triclinic C$_{16}$H$_{12}$O$_2$S (space group P$\bar{1}$) / r2SCAN+rVV10 / average QTAIM charge of C: -0.05 e / average QTAIM charge of H: 0.07 e / average QTAIM charge of O: -1.38 e / average QTAIM charge of S: 2.63 e
monoclinic Cu$_2$P$_3$O$_9$ (space group C2/m) / r2SCAN+U / atomic volume: 12.1 Å³/atom
PrRh3B2 (space group P6/mmm) / DFT-r2SCAN / bulk elastic modulus: 213 GPa
rhombohedral Sr$_2$NF (space group R$\bar{3}$m) / r2SCAN shifted to the HSE06 gap / refractive index perpendicular to the c axis at 589 nm: 2.20 / index of refraction along c at a wavelength of 589 nm: 2.19
orthorhombic Mg$_2$NbBO$_6$ (space group Pnma) / r2SCAN shifted to the HSE06 gap / RI at 589 nm (along a): 1.89 / index of refraction for b-polarized light (589 nm): 1.98 / index of refraction along c at a wavelength of 589 nm: 1.92
monoclinic TlVBr$_4$ (space group C2/m) / r2SCAN+U+rVV10 / net magnetic moment μ: 0.33 Bohr magnetons per atom
tetragonal TiNi$_{15}$Sb$_4$ (space group P4/mmm) / DFT-r2SCAN / DOS at the Fermi level: 0.79 per eV per atom
cubic Ca$_2$Ta$_2$O$_6$F (space group Fd$\bar{3}$m) / DFT-r2SCAN / magnetic moment on the tantalum atom: 0.17 μ_B
monoclinic K$_3$La$_2$PrO$_6$ (space group C2/m) / DFT-HSE06 (remark: 4f levels left out) / calculated band gap E$_g$: 5.18 eV
LiV3OF11 (space group P21) / r2SCAN+U+rVV10 / average Bader volume per Li atom: 3.1 Å3 / average Bader volume per V atom: 6.7 Å3 / average Bader volume per O atom: 14.0 Å3 / average Bader volume per F atom: 13.7 Å3
orthorhombic Sc$_7$Ga$_2$Te$_2$ (space group Imm2) / DFT-r2SCAN / net magnetic moment μ: 0.00 Bohr magnetons per atom
CaRhO3 (space group Cmcm) / DFT-r2SCAN / shear modulus of elasticity: 84.5 GPa / Young's modulus E: 218 GPa / Poisson's coefficient ν: 0.29 / density ρ: 5.72 g/cm^3 / bulk modulus: 172 GPa / universal anisotropy: 0.50